An O atom (bonded to 3 Zn at 1.89 to 1.92 Å) in Ga-Zn-O in the amorphous phase (Ga:Zn at. ratio 1:5) (no defects, quench #6) was studied in HSE06 on r²SCAN geometries (remark: such values missed their lab check; a learned potential made the glass), where its ¹⁷O C_Q equals 5.50 MHz.
A C atom occupying a Si lattice site neighboring a B atom occupying a Si lattice site in β-trisilicon tetranitride (overall spin moment 0 μB when the defect charge is -1, 1 μB when it is -2) was studied in DD-r²SCAN (remark: the pair isn't bound at some charges; such values missed their lab check), where its vertical photoionisation energy for electron release from charge state -2 equals 3.42 eV and its vertical transition energy for radiative hole capture, initial charge state -2 equals 3.53 eV.
Within HSE06 on r²SCAN geometries, an O atom (bonded to 2 In and 2 Zn; 2.99 Å from the defect) at an O vacancy holding one H (charge -1; as H on metal; the missing O was bonded to 4 In; nearest metals In at 1.8 Å, In at 1.9 Å, In at 2.1 Å, In at 2.8 Å and Ga at 3.7 Å) in amorphous phase of In-Ga-Zn-O with 5:1:3 cation stoichiometry (remark: such values missed their lab check; a learned potential made the glass; it may ionize in a larger cell; metals trap two of the electrons, and in HSE06 such forms are almost never as stable as charge +1) is found to have a ¹⁷O C_Q of 2.47 MHz.
Within r²SCAN on HSE06 geometries, a Si atom occupying a La lattice site neighboring a Ge atom occupying a La lattice site in A-lanthanum sesquioxide (charge -1, spin 1/2, about C1 symmetry, nucleus: La with 7 O at 2.32 to 2.75 Å, 3.86 Å from the atom with the most spin) (remark: this charge is never the stable one; the isotropic part lacks core polarization) is found to have an A_iso(¹³⁹La) of 12.6 MHz and a lanthanum-139 axial hyperfine parameter b (with A∥ = a + 2b) of 1.78 MHz.